Compound	Symmetry	System	Method	Remark	Result
the reaction AlHCl2* → AlCl2* + H* on Ru(0001)	-	-	harmonic transition-state theory on rev-vdW-DF2	this method missed its lab check on barriers	log10 kf(200 °C) in s⁻¹ 13.0; log10 kf(300 °C) in s⁻¹ 13.1; log10 kf(400 °C) in s⁻¹ 13.1; log10 of the reverse rate constant in s⁻¹ at 300 °C, per site at unit coverages 13.0; log₁₀ of the surface reaction probability per collision from the gas phase at 300 °C 0.0
reaction Ru(Me-amd)(CO)* → Ru(CO)* + Me-amd* on Ru/Si-terminated CsCl-type RuSi(110)	-	Me-amd: N,N'-dimethylacetamidinate	harmonic transition-state theory on RPBE//rev-vdW-DF2	-	log10 kf(200 °C) in s⁻¹ 4.6; log10 kf(300 °C) in s⁻¹ 6.0; log10 kf(400 °C) in s⁻¹ 7.0; log10 of the reverse rate constant in s⁻¹ at 300 °C, per site at unit coverages 9.1
dissociative (e,2e) ionization of gas-phase Ni(CO)₃(N₂) to CO⁺ and neutral Ni(CO)₂(N₂)	-	-	B2GP-PLYP-D3(BJ)//ωB97X-D3(BJ)	not checked against measurements	thermochemical reaction threshold ΔE(0 K) 15.54 eV
Si₂H₆ on the silanol-free α-quartz SiO₂(0001) surface terminated by Si–O–Si bridges	-	molecular adsorption, coverage 0.70 nm⁻²	r2SCAN+rVV10	-	vacuum energy level shift on adsorption 0.02 eV
dissociative attachment process e + CdCl₂ → Cl⁻ + CdCl in the gas phase	-	-	B2GP-PLYP-D3(BJ)//ωB97X-D3(BJ)	not checked against measurements	thermochemical reaction threshold ΔE(0 K) 0.30 eV
surface reaction Ta(NH)Br₄(a) → Ta(NH)Br₃(a) + Br(a) on the N termination of ε-TaN(10-11)	-	-	rev-vdW-DF2	this method puts whole depositions too far uphill	energy change of the surface reaction, each species adsorbed on its own -1.14 eV
vacant O site near the interface of orthorhombic-phase Hf₀.₅Zr₀.₅O₂(100) on amorphous SiO₂	-	a-SiO₂ side, 2.1 Å from interface 2, site with 2 Si nearest neighbors	TASK	one site in one model; not converged with the cell's size; the same calculation in HSE06 missed its lab check	effective Hubbard correlation energy U of the defect at charge +1 -1.88 eV
the reaction HCO* → CH* + O* on Mo(110)	-	-	r2SCAN+rVV10//rev-vdW-DF2	not checked against measurements	energy change of the surface reaction, each species adsorbed on its own -2.01 eV
oxygen vacancy in 1:1:2 amorphous In-Ga-Zn oxide (In:Ga:Zn cation ratio)	-	162-atom supercell, sample 4, EF at the CBM, referenced to ½O₂	DFT-r2SCAN	a learned potential made the glass; not checked against measurements	site-minimum formation energy, charge +2 2.31 eV; site-minimum formation energy, charge 0 2.50 eV
the gas-phase reaction Ta(NMe2)2 → Ta(NMe2) + NMe2	-	-	a collision-limit estimate on ωB97M-V//PBE0-D3(BJ)	not checked against measurements	upper limit of log10 k∞ (k∞ in s⁻¹) at 200 °C -23.3; upper limit of log10 k∞ (k∞ in s⁻¹) at 300 °C -15.8; upper limit of log10 k∞ (k∞ in s⁻¹) at 400 °C -10.5
Ta	Im-3m	substitutional iron	DFT-r2SCAN	it's magnetic in only some functionals	relaxation volume in a 216-site supercell -7.0 Å³; separation between the defect atom and its nearest Ta neighbour 2.78 Å; net atomic charge of the Fe defect atom from Bader analysis -0.70 e; Fe defect site moment along the supercell's total magnetic moment 1.75 Bohr magnetons
hexagonal La₂O₃	P-3m1	lanthanum vacancy, net spin moment: 1 μB for charge 0, 0 μB for charge -1, metastable defect configuration for charge -1	DFT-r2SCAN	the same atoms are lower as another defect; this method missed its lab check	(0/-1) thermodynamic transition level above the valence band edge 0.43 eV; (0/-1) thermodynamic transition level below the conduction band edge 3.80 eV